Ga$_{6}$PAs$_{5}$ [P3m1], -1.2% biaxial strain in the (10-10) plane
functional: PBEsol
calculated E$_{g}$ (direct): 0.489 eV

Al3Sb2As [P3m1]
functional: LDA
calculated E$_{g}$ (direct): 0.545 eV